DFT results

Task: estimate the PBE0-D3(BJ)//ωB97X-D3(BJ) result for the product complex for the gas-phase ligand-exchange reaction TaHBr4 + AlH3 → TaH2Br3 + AlH2Br (spin-zero state) (remark: not checked against measurements).
Answer: ΔH(298 K) relative to separated reactants -167.0 kJ/mol

Task: estimate the PW6B95-D3(BJ)//ωB97X-D3(BJ) result for the reactant complex of the gas-phase abstraction Al(CH3CH(CH3)O)(CH3)2 + Br → Al(CH3C(CH3)O)(CH3)2 + HBr (spin doublet) (remark: not checked against measurements).
Answer: ΔH(298 K) relative to separated reactants -130.3 kJ/mol

Q: What does ωB97M-V//ωB97X-D3(BJ) give for the product complex for the gas-phase ligand-exchange reaction NbCl5 + Ga(CH3)3 → Nb(CH3)Cl4 + Ga(CH3)2Cl (spin-zero state) (remark: not checked against measurements)?
A: The ΔH(298 K) relative to separated reactants is -99.3 kJ/mol.

Task: estimate the PW6B95-D3(BJ)//ωB97X-D3(BJ) result for an intermediate in the gas-phase ligand-exchange reaction Rh(CH3)F5 + Al(CH3)3 → Rh(CH3)2F4 + Al(CH3)2F (quartet, whose only reacting bonds are the old Al-C and the new Al-F, off the path) (remark: not checked against measurements; a species has a lower, rearranged form; a species is a high-lying quartet, not what would really form).
Answer: ΔH(298 K) relative to separated reactants -478.5 kJ/mol

Task: estimate the r2SCAN-D4//ωB97X-D3(BJ) result for the reactant complex of the gas-phase ligand exchange HfF4 + In(CH3)3 → Hf(CH3)F3 + In(CH3)2F (singlet) (remark: not checked against measurements).
Answer: ΔH(298 K) relative to separated reactants -42.6 kJ/mol

Q: What does ωB97M-V//ωB97X-D3(BJ) give for the reactant complex (RC) for the ligand-exchange reaction ScHCl2 + SiH4 → ScH2Cl + SiH3Cl in the gas phase (spin-zero state) (remark: not checked against measurements)?
A: The ΔH(298 K) relative to separated reactants is -34.2 kJ/mol.

Task: estimate the PBE0-D3(BJ)//ωB97X-D3(BJ) result for the reactant complex of the gas-phase abstraction Co(tmeda)Cl2 + NH2 → Co(CH3N(CH3)CH2CHN(CH3)CH3)Cl2 + NH3 (triplet; tmeda: tetramethylethylenediamine) (remark: not checked against measurements; spin-contaminated).
Answer: ΔH(298 K) relative to separated reactants -31.1 kJ/mol

Q: What does r2SCAN-D4//ωB97X-D3(BJ) give for the AlH(CH3)2···SiHCl reactant complex on the gas-phase insertion pathway to Al(SiH2Cl)(CH3)2 (spin-zero state) (remark: not checked against measurements)?
A: The ΔH(298 K) relative to separated reactants is -123.8 kJ/mol.

Q: What does PW6B95-D3(BJ)//ωB97X-D3(BJ) give for the reactant complex of the gas-phase abstraction Cu(P(CH3)3)(acac) + Cl → Cu(P(CH2)(CH3)2)(acac) + HCl (doublet; acac: acetylacetonate) (remark: not checked against measurements)?
A: The ΔH(298 K) relative to separated reactants is -236.5 kJ/mol.

Task: estimate the PW6B95-D3(BJ)//ωB97X-D3(BJ) result for the prereaction complex for gas-phase formation of Ti(CH3O)2Br2 and HBr from Ti(CH3O)Br3 and CH3OH by protonolysis (spin-zero state) (remark: not checked against measurements).
Answer: ΔH(298 K) relative to separated reactants -52.2 kJ/mol

Task: estimate the PW6B95-D3(BJ)//ωB97X-D3(BJ) result for the reactant complex of the gas-phase oxidative addition IrH(PF3)3 + CH3CH2I → IrH(C2H5)I(PF3)3 (singlet) (remark: not checked against measurements).
Answer: ΔH(298 K) relative to separated reactants -72.8 kJ/mol

Q: What does PW6B95-D3(BJ)//ωB97X-D3(BJ) give for the reactant complex of the gas-phase ligand exchange SiH(N(CH3)2)3 + AlCl3 → SiHCl(N(CH3)2)2 + Al(N(CH3)2)Cl2 (spin-zero state) (remark: not checked against measurements)?
A: The ΔH(298 K) relative to separated reactants is -156.4 kJ/mol.

Q: What does PBE0-D3(BJ)//ωB97X-D3(BJ) give for the product complex of the gas-phase abstraction Ir(EtCp)(CO)2 + O → Ir(cyclo[C(CHCH3)CHCHCHCH])(CO)2 + OH (triplet) (remark: not checked against measurements)?
A: The ΔH(298 K) relative to separated reactants is -124.3 kJ/mol.

Task: estimate the r2SCAN-D4//ωB97X-D3(BJ) result for the product complex for the gas-phase ligand-exchange reaction SiH2(OCH3)2 + AlH3 → SiH3OCH3 + AlH2(CH3O) (spin-zero state) (remark: not checked against measurements).
Answer: ΔH(298 K) relative to separated reactants -133.2 kJ/mol

Q: What does ωB97M-V//ωB97X-D3(BJ) give for the reactant complex of the gas-phase protolysis W(CH3)4(NH2)2 + NH3 → W(CH3)3(NH2)3 + CH4 (singlet) (remark: not checked against measurements)?
A: The ΔH(298 K) relative to separated reactants is -41.4 kJ/mol.

Q: What does r2SCAN-D4//ωB97X-D3(BJ) (ωB97X-V for some structures) give for the post-reaction complex of the gas-phase protolysis Co(CH2CHCH2)(CO)3 + CH3CH(CH3)OH → Co(CH3CH(CH3)O)(CO)3 + CH3CHCH2 (spin-zero state) (remark: not checked against measurements)?
A: The ΔH(298 K) relative to separated reactants is 25.3 kJ/mol.

Q: What does r2SCAN-D4//ωB97X-D3(BJ) give for the reactant complex of the gas-phase silylation Hf(N(CH3)2)4 + SiH2Cl2 → Hf(N(CH3)2)3(SiHCl2) + HN(CH3)2 (spin-zero state) (remark: not checked against measurements)?
A: The ΔH(298 K) relative to separated reactants is -50.9 kJ/mol.

Q: What does PBE0-D3(BJ)//ωB97X-D3(BJ) give for the reactant complex of the gas-phase oxidative addition WCp2 + Cl2 → WCp2Cl2 (in the S = 1 spin state) (remark: not checked against measurements; strong spin-orbit coupling is left out)?
A: The ΔH(298 K) relative to separated reactants is -8.6 kJ/mol.

Task: estimate the r2SCAN-D4//ωB97X-D3(BJ) result for the reactant complex (RC) for the ligand-exchange reaction TiHCl3 + BH3 → TiH2Cl2 + BH2Cl in the gas phase (spin-zero state) (remark: not checked against measurements).
Answer: ΔH(298 K) relative to separated reactants -204.5 kJ/mol

Q: What does ωB97M-V//ωB97X-D3(BJ) give for the product complex of the gas-phase protolysis Rh(hfac)(CO)2 + CH3CH(CH3)OH → Rh(CH3CH(CH3)O)(CO)2 + Hhfac (singlet; Hhfac: hexafluoroacetylacetone (enol), hfac: hexafluoroacetylacetonate) (remark: not checked against measurements)?
A: The ΔH(298 K) relative to separated reactants is 101.0 kJ/mol.

Task: estimate the PW6B95-D3(BJ)//ωB97X-D3(BJ) result for the product complex of the gas-phase protolysis Sb(N(CH3)2)3 + HI → Sb(N(CH3)2)2I + HN(CH3)2 (singlet) (remark: not checked against measurements).
Answer: ΔH(298 K) relative to separated reactants -136.0 kJ/mol

Task: estimate the PW6B95-D3(BJ)//ωB97X-D3(BJ) result for the prereaction complex for gas-phase formation of Ti(CH3O)4 and HF from Ti(CH3O)3F and CH3OH by protonolysis (spin-zero state) (remark: not checked against measurements).
Answer: ΔH(298 K) relative to separated reactants -36.6 kJ/mol

Q: What does PW6B95-D3(BJ)//ωB97X-D3(BJ) give for the product complex of the gas-phase ligand exchange WH2F4 + AlH3 → WH3F3 + AlH2F (singlet) (remark: not checked against measurements)?
A: The ΔH(298 K) relative to separated reactants is -265.1 kJ/mol.

Task: estimate the PW6B95-D3(BJ)//ωB97X-D3(BJ) result for the product complex for the gas-phase ligand-exchange reaction WBr5 + GeH4 → WHBr4 + GeH3Br (spin doublet) (remark: not checked against measurements; strong spin-orbit coupling is left out).
Answer: ΔH(298 K) relative to separated reactants -19.7 kJ/mol

Q: What does PBE0-D3(BJ)//ωB97X-D3(BJ) give for the complex formed by Nb(CH3)3Cl2 and SiH3N(CH3)2 in the gas phase before they exchange ligands to produce Nb(N(CH3)2)(CH3)2Cl2 and SiH3CH3 (spin-zero state) (remark: not checked against measurements)?
A: The ΔH(298 K) relative to separated reactants is -6.0 kJ/mol.

Q: What does PBE0-D3(BJ)//ωB97X-D3(BJ) give for an intermediate of the gas-phase oxidative addition Ir(acac) + CH4 → IrH(acac)(CH3) (singlet, with both the old and the new bonds; acac: acetylacetonate) (remark: not checked against measurements)?
A: The ΔH(298 K) relative to separated reactants is -79.8 kJ/mol.

Q: What does PBE0-D3(BJ)//ωB97X-D3(BJ) give for an intermediate of the gas-phase ligand exchange Ti(N(CH3)2)2Cl2 + BH3 → TiH(N(CH3)2)Cl2 + BH2N(CH3)2 (singlet, with both the old and the new bonds) (remark: not checked against measurements)?
A: The ΔH(298 K) relative to separated reactants is -177.0 kJ/mol.

Task: estimate the r2SCAN-D4//ωB97X-D3(BJ) result for the product complex for the gas-phase ligand-exchange reaction InH2(CH3) + AlH3 → InH3 + AlH2(CH3) (spin-zero state) (remark: not checked against measurements).
Answer: ΔH(298 K) relative to separated reactants -153.2 kJ/mol

Task: estimate the PBE0-D3(BJ)//ωB97X-D3(BJ) (ωB97X-V for some structures) result for the post-reaction complex of the gas-phase protolysis Co(CH2CHCH2)(CO)3 + HN(CH3)2 → Co(N(CH3)2)(CO)3 + CH3CHCH2 (spin-zero state) (remark: not checked against measurements).
Answer: ΔH(298 K) relative to separated reactants 55.1 kJ/mol

Task: estimate the PBE0-D3(BJ)//ωB97X-D3(BJ) result for the product complex of the gas-phase protolysis Rh(acac)(cod) + (CH3)3CNH2 → Rh((CH3)3CNH)(cod) + Hacac (singlet; Hacac: acetylacetone (enol), acac: acetylacetonate, cod: 1,5-cyclooctadiene) (remark: not checked against measurements).
Answer: ΔH(298 K) relative to separated reactants 100.9 kJ/mol

Task: estimate the PBE0-D3(BJ)//ωB97X-D3(BJ) result for the gas-phase reactant complex of MoO2I2 + (CH3)3CNH2 -> MoO2((CH3)3CNH)I + HI (protolysis) (spin-zero state) (remark: not checked against measurements).
Answer: ΔH(298 K) relative to separated reactants -76.7 kJ/mol

Q: What does PBE0-D3(BJ)//ωB97X-D3(BJ) give for an intermediate of the gas-phase insertion TiCl4 + SiHCl → Ti(SiHCl2)Cl3 (singlet, with both the old and the new bonds, off the path) (remark: not checked against measurements)?
A: The ΔH(298 K) relative to separated reactants is -87.2 kJ/mol.